{"compound": "monoclinic MoIr5", "space_group": "C2/m", "system": "(100) face, 12.2-Å-thick slab", "method": "hybrid DFT (HSE06)", "DOS within ~0.2 eV of E_F [states/eV per atom]": 0.711}
{"compound": "tetragonal Pd7In", "space_group": "I4/mmm", "system": "(100) face, 7.8-Å-thick slab", "method": "hybrid DFT (HSE06)", "DOS within ~0.2 eV of E_F [states/eV per atom]": 0.686}
{"compound": "HoRu2Ge2", "space_group": "I4/mmm", "method": "hybrid DFT (HSE06)", "DOS within ~0.2 eV of E_F [states/eV per atom]": 0.363, "spin polarization near the Fermi level [%]": -1.37, "maximum local spin moment [μB]": 4.052, "measured": "ordered moment = 6.6 μB (for Ho)"}
{"compound": "triclinic CuClI", "space_group": "P-1", "system": "(100) face, 16.2-Å-thick slab", "method": "DFT (PBEsol)", "DOS within ~0.2 eV of E_F [states/eV per atom]": 0.875}
{"compound": "tetragonal Ta2WSi2", "space_group": "P4/mbm", "method": "r2SCAN-L", "DOS within ~0.2 eV of E_F [states/eV per atom]": 0.512}
{"compound": "orthorhombic Ta2InSe2S2", "space_group": "Imm2", "system": "(100) face, 5.1-Å-thick slab", "method": "hybrid DFT (HSE06)", "DOS within ~0.2 eV of E_F [states/eV per atom]": 0.222}
{"compound": "tetragonal MnIr4", "space_group": "I4/m", "system": "(001) face, 3.8-Å-thick slab", "method": "BLYP", "remark": "not the ground state; doubtful", "DOS within ~0.2 eV of E_F [states/eV per atom]": 1.559, "spin polarization near the Fermi level [%]": -4.79}
{"compound": "orthorhombic PdNiGeSi", "space_group": "Pmn21", "system": "(100) face, 10.0-Å-thick slab", "method": "DFT (PBEsol)", "DOS within ~0.2 eV of E_F [states/eV per atom]": 0.353}
{"compound": "orthorhombic Sr3ZnIn", "space_group": "Cmcm", "system": "(001) face, 8.5-Å-thick slab", "method": "DFT (PBEsol)", "DOS within ~0.2 eV of E_F [states/eV per atom]": 0.821}
{"compound": "LaPdCuSn2", "space_group": "P21/m", "method": "MGGAC", "DOS within ~0.2 eV of E_F [states/eV per atom]": 0.414}
{"compound": "orthorhombic YPd3Au4", "space_group": "Immm", "method": "DFT (r2SCAN)", "DOS within ~0.2 eV of E_F [states/eV per atom]": 0.350}
{"compound": "tetragonal V3Ni2", "space_group": "I4/mmm", "system": "(101) face, 9.9-Å-thick slab", "method": "vdW-DF", "DOS within ~0.2 eV of E_F [states/eV per atom]": 1.264}